First-principles data

compound  symmetry  system  theory  remark  result
cubic Y2O3  -  aluminum-aluminum pair (Al_Y–Al_Y), charge 0, on the Y site with 6 O at 2.25 to 2.33 Å and the Y site with 6 O at 2.28 Å, atom: Al with 5 O at 1.85 to 2.05 Å, part of the defect  HSE06 ΔSCF on r2SCAN geometries  such values missed their lab check, which had only other elements  Al 2p core-level binding energy shift relative to substitutional Al on the Y site in charge state 0 -0.02 eV
amorphous Al2O3 on amorphous In3GaZn2O8  -  Al atom (bonded to 3 O at 1.74 to 1.80 Å and 1 N at 1.80 Å; bonded to the added N; 0.4 Å into the amorphous Al2O3 from the interface) at an O vacancy with added N (charge -1; 0.1 Å into the amorphous In3GaZn2O8 from the interface) in a stack  PBEsol ΔSCF on HSE06 geometries  atoms' shifts narrowly missed their lab check; one small model of the interface; the frozen core made Al's shifts 12% off in test molecules  Al 2p core-level shift relative to the same atom in the defect-free structure -0.64 eV; initial-state Al 2p binding energy shift relative to the same atom in the defect-free structure -0.48 eV; final-state relaxation contribution to the Al 2p BE shift vs. the same atom with no defect -0.16 eV
wurtzite AlN  P63mc  Ca on Al's site next to O on N's site, charge 0, atom: Al with 3 N at 1.85 to 1.89 Å and 1 O at 1.88 Å, 1.9 Å from the defect  HSE06 ΔSCF on r2SCAN geometries  such values missed their lab check, which had only other elements  E_B(Al 2p) − E_B(Al 2p, perfect crystal) 0.67 eV